monoclinic TaMoSiC₃ (Cm, no. 8); GGA-PBEsol; θD^el: 440.9 K
monoclinic K₂Al₂SeSTe₂ (C2, no. 5); PET-OMAD-S (machine-learned potential); θD^el: 193.1 K
tetragonal Cs₂SnCl₃Br (I4mm, no. 107); GGA-PBEsol; θD^el: 138.7 K
Ti3V2C5 (C2/m); GGA-PBEsol; θD^el: 974.2 K
monoclinic Ta₆OsRu (C2/m, no. 12); MACE-MPA-0 (machine-learned potential); θD^el: 296.5 K
monoclinic La₃Co₂Ge₄ (C2/m, no. 12); GGA-PBEsol; θD^el: 313.7 K
orthorhombic BaPb₄Se₅ (Immm, no. 71); GGA-PBEsol; θD^el: 192.6 K
Co5Ni7B4 (P1); PET-OMat-S (machine-learned potential); θD^el: 478.0 K
monoclinic RbLi₂AcBiSb (C2/m, no. 12); HSE; θD^el: 189.6 K
Na2Sc2TiSn3O12 (R3); MACE-MPA-0 (machine-learned potential); θD^el: 542.5 K
cubic Zr₄Au₄AlGa₃ (P-43m, no. 215); r²SCAN; θD^el: 296.9 K
tetragonal Co₂MgAl (I4/mmm, no. 139); GGA-PBEsol; θD^el: 587.3 K
monoclinic KYSiSe₄ (P2₁, no. 4); MACE-MPA-0 (machine-learned potential); θD^el: 192.6 K
monoclinic Cd₂Si₂PAs₃ (C2, no. 5); r²SCAN; θD^el: 321.6 K
Cu3NiAl6 (Amm2); EAM (force field) (remark: doubtful: it relaxed to a cell whose proportions differ from the given one's by over 8%); θD^el: 380.3 K
Cs3Tl2GaO6 (C2/m); HSE; θD^el: 228.6 K
trigonal HgZn₂Te₃ (P3m1, no. 156); GGA-PBEsol; θD^el: 185.6 K
orthorhombic BaCo₂Ga₅ (Immm, no. 71); GGA-PBEsol; θD^el: 311.3 K
monoclinic GaAl₃AsP₂Bi (Cm, no. 8); HSE; θD^el: 357.7 K
kesterite CuAgZnSnS₄; r²SCAN; θD^el: 271.6 K
tetragonal Cs₂NiH₄ (I4/mmm, no. 139); LDA; θD^el: 131.9 K
monoclinic LaY₃LuP₅ (Cm, no. 8); MACE-MPA-0 (machine-learned potential); θD^el: 382.4 K
trigonal NiAuSnSb (P3m1, no. 156); GGA-PBEsol; θD^el: 236.1 K
rhombohedral CaCu₂Si (R-3m, no. 166); LDA; θD^el: 395.0 K
monoclinic V₅Au (P2/m, no. 10); GGA-PBEsol (remark: doubtful: it relaxed to a cell whose proportions differ from the given one's by over 8%); θD^el: 402.6 K
orthorhombic Hf₂IrSi₂ (Immm, no. 71); GGA-PBEsol; θD^el: 386.6 K
cubic MgCd₃S₄ (P-43m, no. 215); r²SCAN; θD^el: 240.3 K
orthorhombic PdPt₃Ge₂ (Pmc2₁, no. 26); GGA-PBEsol; θD^el: 197.3 K
AgSn2Bi (P21/m); GGA-PBEsol; θD^el: 116.8 K
orthorhombic LaPdSi₂ (Cmcm, no. 63); PET-OMat-S (machine-learned potential); θD^el: 344.5 K
orthorhombic Cr₃Fe₂Ir₄ (Immm, no. 71); MACE-MPA-0 (machine-learned potential) (remark: not the ground state); θD^el: 430.5 K
tetragonal Ca₃PbCu₄As₄F₄ (I4mm, no. 107); PET-MAD-S 1.6 (machine-learned potential); θD^el: 258.6 K